Calculated properties

| compound | space group | case | theory | remark | result |
|---|---|---|---|---|---|
| lithium bismuthide (Li₃Bi) | - | film with its surfaces parallel to the (0001) planes, about 8 Å thick, with K for the outermost Li | DFT-PBE | - | mean density of states in a window of roughly ±0.2 eV centred on EF 0.211 states/eV per atom |
| C49 titanium disilicide | Cmcm, no. 63 | - | DFT (LDA) | - | mean density of states in a window of roughly ±0.2 eV centred on EF 0.273 states/eV per atom |
| SnSi₃Ge₄ | P1, no. 1 | neutral Li at an interstitial site, 32-atom cell, from the pure elements | rev-vdW-DF2 | doubtful: it includes the strain energy of another functional's geometry | energy of formation -0.06 eV |
| B3 beryllium selenide | - | neutral Se self-interstitial, 54-atom cell, Be-rich | DFT-PBEsol | - | energy of formation 5.83 eV |